{"formula": "a free-standing (001) film of 6 cation layers cut from non-polar orthorhombic (Pbcn) Hf0.5Zr0.5O2", "case": "indexed on a 5.0 × 5.7 × 5.2 Å cell, Hf and Zr in alternate planes, with 2 H2O taken up on each face per 28 Å² cell", "xc": "r2SCAN on r2SCAN+rVV10 geometries", "remark": "the same calculation in r2SCAN+rVV10 missed its lab check", "γ_surf (mean of both faces, relative to the crystal and free H2O at 0 K) [J/m^2]": -0.2, "reaction energy per H₂O taken up by the bare film (negative if exothermic) [eV]": -1.725}
{"formula": "freestanding HfO₂ membrane with (101) faces and 5 cation layers, derived from the tetragonal P42/nmc polymorph", "case": "indices for (a, b, c) = (3.6, 3.6, 5.2) Å, substitutional NH on O sites, 2 per 45 Å² on each side", "xc": "LDA on r2SCAN+rVV10 geometries", "remark": "not checked against measurements; it may have no barrier to the lower form; only metastable", "γ_surf (mean of both faces, relative to the crystal and free NH3 and H2O at 0 K) [J/m^2]": 2.1, "ΔE vs. bulk m-phase (P21/c) and free NH₃ and H₂O at 0 K [meV per cation]": 707.0, "surface functionalization energy per O replaced by NH (from the bare film, reactant NH₃, byproduct H₂O, negative if downhill) [eV]": 0.901}
{"formula": "substrate-free ZrO₂ film 5 cation layers thick, cut parallel to the (-111) plane of the monoclinic P21/c crystal", "case": "1 O per face in a 44 Å² surface unit cell, each replaced with 2 Cl", "xc": "r2SCAN on r2SCAN+rVV10 geometries", "remark": "not checked against measurements", "γ_surf (mean of both faces, relative to the crystal and free HCl and H2O at 0 K) [J/m^2]": 0.4, "ΔE vs. bulk m-phase (P21/c) and free HCl and H₂O at 0 K [meV per cation]": 118.2, "E(products) − E(reactants) per O replaced by 2 Cl when the clean slab reacts with HCl and liberates H₂O [eV]": -1.976, "absolute difference in E_vac between the top and bottom surfaces [eV]": 0.00}